compound	symmetry	system	method	remark	result
gas-phase electron-impact dissociative ionization e + C2F5Cl → CF2ClCF2⁺ + F + 2e	-	parent molecule: chloropentafluoroethane	CCSD(T)//ωB97X-D3(BJ)	-	0 K thermochemical threshold energy 14.29 eV
second intermediate in the aqueous cleavage of the Si-Si bond of Si(SiH3)F2-SiH3 (a cluster model of silicon) by F⁻ with NH4⁺	-	3 further explicit waters, etchant at 1 mol/L, its parts already together, associative path; at this point: with the bond broken and a new group on the center	B3LYP-D4/C-PCM	-	distance between the central Si and the leaving Si 5.994 Å; Si-O bond length (entering group) 1.731 Å; angle θ between the newly formed bond and the bond to the leaving group (LG) 15 degrees
dimerized Si(100) (2×1) with a monolayer of H, one on each dimer atom	-	Ru atom (in C7H10Ru; bonded to H and 5 C, and to 2 Si of the surface) of the adsorbed product of the step Si-H* + Ru(EtCp)(dmpd) → Si-Ru(EtCp)* + Hdmpd (dmpd = 2,4-dimethylpentadienyl), θ = 0.85 nm⁻²	r²SCAN on r²SCAN+rVV10 geometries	the product may have lower forms; less sure, as electrons probably drifted into a level that the hole pulls down	Bader charge of Ru with the core hole (hole charge included) -0.05 e; adsorbate Bader electron gain in the core-hole state (overstates charge transfer) 0.67
bare Mo(110)	-	reaction Mo(PhEt)2 → C16H19Mo* + H* (by C-H scission; Mo(PhEt)2 = bis(ethylbenzene)molybdenum) at a full inhibitor layer of butanal (bound by butanal → C4H7O* + ½ H2; 5.9 per nm²), 1.54 nm² cell	optB88-vdW//r²SCAN+rVV10	not checked against measurements	E(adsorbed products) − E(separated reactants) 1.73 eV
a Si dangling bond (backed by two Si and one O) near the interface of SiO2 on Si(001)	-	1.2 Å into the Si from interface 1, total charge -1, reaction: Si-H → H in one of that atom's back bonds	HISS	one path at one site in one model; a carrier stays in the bands, so the reacting atoms have another charge; the same calculation in HSE06 missed its lab check	forward reaction barrier 2.27 eV; reverse reaction barrier 0.17 eV; ΔE = E_final − E_initial 2.11 eV
Lu adatom on Al/Lu-terminated C15 Al2Lu(110)	-	without reconstruction, thermodynamically most stable termination	RPBE + transition-state theory with r²SCAN vibrations	the same calculation in r2SCAN missed its lab check on pure metals' adatoms; its lowest form is Lu on Al's site plus Al adatom; a lower path may exist; this ideal face wouldn't be stable in equilibrium	log10 of the defect diffusion coefficient in cm²/s at 300 °C perpendicular to [-110] -19.2; base-10 logarithm of the surface mass-transport coefficient δD in cm³ s⁻¹ across [-110] at 100 °C, stoichiometric material -41.1; base-10 logarithm of the surface mass-transport coefficient δD in cm³ s⁻¹ across [-110] at 300 °C, stoichiometric material -29.8; base-10 logarithm of the surface mass-transport coefficient δD in cm³ s⁻¹ across [-110] at 400 °C, stoichiometric material -26.7
aluminum at a Σ5 coincidence-site-lattice symmetric tilt boundary in fcc Ir, (310) plane and [001] tilt axis	-	1.07 solutes per nm² of boundary	PBEsol	the same calculation in r2SCAN missed its lab check	strongest-binding-site segregation energy, relative to the most stable site in bulk Ir (negative if bound) -0.23 eV
the first intermediate in the aqueous cleavage of the Ge-Ge bond of Ge(GeH3)3-GeH3 (a cluster model of germanium) by water	-	3 further explicit waters, in pure water, direct path with no adduct; at this point: with the bond broken and a new group on the center	ωB97M-V/SMD//B3LYP-D4	-	IAO charge on the central Ge atom 0.42 e; net atomic charge of the leaving Ge from IAO population analysis -0.37 e; Wiberg bond index of the newly formed Ge–O bond 0.69
a free-standing (001) film of 6 cation layers cut from tetragonal (P42/nmc) HfO2	-	indexed on a 3.6 × 3.6 × 5.2 Å cell, at +1.5% biaxial strain, bare	LDA on r²SCAN+rVV10 geometries	not checked against measurements; it may have no barrier to the lower form; only metastable	E_surf (mean of both faces, relative to the equally strained crystal) 1.6 J m⁻²; total energy referenced to the zero-strain bulk monoclinic phase (space group P21/c) 614.3 meV per cation; magnitude of the vacuum-level offset between the two faces 0.00 eV
decomposition of chemisorbed or physisorbed SiH3 to surface-bound SiH2 and H on Co/Si-terminated CoSi2(110)	-	-	harmonic transition-state theory on rev-vdW-DF2	this method missed its lab check on barriers	base-10 logarithm of the forward reaction rate constant in s⁻¹ at 200 °C 11.9; base-10 logarithm of the forward reaction rate constant in s⁻¹ at 300 °C 12.2; base-10 logarithm of the forward reaction rate constant in s⁻¹ at 400 °C 12.4; log₁₀(k_−1/s⁻¹), reverse step, per site with θ = 1 for each reacting adsorbate, T = 300 °C 12.2
a-SiCN:H with 39 at.% H (modeled as Si36N22C28H54)	-	reaction Si-CH3 + HBr → Si-Br + CH4 of one molecule with one Si-CH3 bond, 1.87 Å bond selected for a low-energy activated complex, first shell of 1 N and 3 C for the attacked Si, 3 H and 1 Si for the leaving C, Si–C–neighbor angles 111°, 111°, 112°	PBE0-D3(BJ) on r²SCAN+rVV10 geometries	the glass is a bond-switching model; the highest of 2 saddles; a higher saddle may lie on the way	calculated transition-state band gap at Γ 5.35 eV
low quartz (SiO2)	-	point defect O_i, C1-symmetric defect with net charge 0	r2SCAN	-	oxygen–oxygen bond distance in the defect centre 1.476 Å; total magnetic moment (spin contribution) 0 μB
unsupported 6-cation-layer (001) slab cleaved from ferroelectric o-ZrO2 (Pca21)	-	ε_biaxial = +1.5%, bare slab, polar axis ∥ [001], +/− faces defined by as-cut P	r²SCAN+rVV10	not checked against measurements; the film left that phase as it relaxed, and what it became depends on the search; the k-mesh can miss a band edge	ionization energy (IE) of the surface toward which the polarization points 7.59 eV; IP on the negative side of the polarization 7.60 eV; depth of the conduction band minimum below the vacuum level of the positive polar face 3.57 eV; EA (negative polar face) 3.57 eV; calculated bandgap energy (counting any surface states) 4.0 eV
polar o-HfO2 with 3.12% of the cations replaced by Sr and 1.56% of the O sites left vacant as compensation	-	ε_biax = -1%, (001) film, one Hf31SrO63 SQS, monodomain, axes: 1 long, 3 along P (P = 0 in fluorite)	r2SCAN	not checked against measurements	elastic stiffness coefficient c11 (Voigt notation) 411 GPa; elastic stiffness coefficient c22 (Voigt notation) 395 GPa; elastic stiffness coefficient c33 (Voigt notation) 404 GPa; elastic stiffness coefficient c23 (Voigt notation) 135 GPa; elastic stiffness coefficient c13 (Voigt notation) 124 GPa; elastic stiffness coefficient c12 (Voigt notation) 166 GPa
a Si dangling bond (backed by two Si and one O) with P in place of the Si near the interface of La-doped HfO2/SiO2 on Si(001)	-	0.4 Å into the Si from interface 4, the lower (001) face of Si against SiO2	HISS	one site in one model; shallow levels aren't counted	defect charge stable across the Si bandgap 0.00 e
a-SiBCN containing 8 at.% H (Si28B24N54C8H10 cell)	-	reaction B-C + H2 → B-H + H-C of one molecule with one B-C bond, minimum over the sampled bonds of this type	r²SCAN+rVV10	barely checked against measurements; the glass is a bond-switching model; this glass's gap and easiest reactions may be those of defects; probably about 0.2 eV too low, to judge by coupled cluster on molecules	E_TS (vs. free gas + empty glass) 0.45 eV
O_i defect in amorphous In-Ga-Zn oxide, cation ratio In:Ga:Zn = 10:1:1	-	site with a peroxide configuration at q = 0, one O bonded to two In (2.09, 2.24 Å), the other to Zn (2.06 Å) and In (2.14 Å)	DD-PBE0	a learned potential made the glass; not checked against measurements, and a related check on crystals missed; a single hole may be bound too weakly; one site in one model; a lower form of another sort isn't counted	effective Hubbard correlation energy U of the defect -1.02 eV
Se-site Cu in free-standing 2H-WSe2 single layer	-	-	r²SCAN+rVV10	such values missed their lab check	E(+1/0) - E_VBM 0.42 eV; E_CBM - E(+1/0) 1.28 eV; ε(+1/0) vs. vacuum -4.93 eV; E(0/-1) - E_VBM 1.40 eV; E_CBM - E(0/-1) 0.31 eV; ε(0/-1) vs. vacuum -3.95 eV
gaseous HN3⁻	-	doublet, anion of: hydrazoic acid	ωB97X-D3(BJ)	the ion is at best metastable	ZPE correction 0.546 eV
gaseous MnH(CO)3⁺	-	sextet, cation of: tricarbonylhydridomanganese	ωB97X-D3(BJ)	a ground state's spin is unsure	Mn partial atomic charge (Hirshfeld) 0.41 e; H partial atomic charge (Hirshfeld) -0.14 e; Hirshfeld partial charge on each coordinated CO 0.24 e; Hirshfeld spin population ρ_spin(Mn) 4.68; Hirshfeld spin population ρ_spin(H) 0.06; Hirshfeld spin population on each CO ligand 0.09
aluminum antimonide AlSb	F-43m	γ-line for a rigid shift of 1/2[110] on the (001) plane, interlayer distance across the slip plane: 1.54 Å	PBEsol on r²SCAN geometries	not checked against measurements	γ_us (normal relaxation only) 1461 mJ/m²
AlMe3 adsorbed on hydroxylated anatase TiO2(001), with 4.7 terminal OH per nm²	-	non-dissociative adsorption, θ = 0.78 nm⁻²	rev-vdW-DF2//r²SCAN+rVV10	not checked against measurements; the real surface's reconstruction is left out; counts from the monomer, though the vapour can be largely dimers; at best metastable, as a reacted form is lower in r2SCAN+rVV10	E_ads (negative for stable adsorption) -1.16 eV
Ru atom inserted into amorphous HfSiO4	-	in charge state +1, E_F = (E_VBM + E_CBM)/2, averaged over the most favourable site per cell	r²SCAN+rVV10 on r²SCAN geometries	not checked against measurements; a learned potential made the glass	heat of solution relative to bulk Ru 3.09 eV; insertion energy relative to an isolated Ru atom -3.58 eV
ZnF2 (110)	-	ligand transfer F* + Al(CH3)3 → CH3* + AlF(CH3)2, which hands CH3 to a top Zn atom (originally bonded to 5 F), 1.65 nm² supercell	HSE06-D3(BJ)//r²SCAN+rVV10	r2SCAN+rVV10 missed its lab check on barriers; a lower path may exist; no saddle was found; the barrier may be largely the molecule's release from another site	activation energy from the adsorbed state 1.70 eV